compound & space group & method & result \\
\hline
LaC2 & C2/c & r2SCAN & absorptive part of the interband relative permittivity at 0.5 eV 45; absorptive part of the interband relative permittivity at 0.75 eV 13; absorptive part of the interband relative permittivity at 1 eV 5.0; absorptive part of the interband relative permittivity at 1.25 eV 5.7; absorptive part of the interband relative permittivity at 1.5 eV 8.0; absorptive part of the interband relative permittivity at 2 eV 2.1 \\
Hf₆RhSe₂ & P6̄2m, no. 189 & r2SCAN & real permittivity ε′ at 633 nm -4.1; ε″(633 nm) 25 \\
MnRuSi₂ & P4/mmm, no. 123 & r2SCAN & maximum ρλ over the transport axes 10.2 ×10⁻¹⁶ Ω m²; spin polarization of the current -15 % \\
Ca12Cu5In & Immm & r2SCAN & heat of formation -0.11 eV atom⁻¹ \\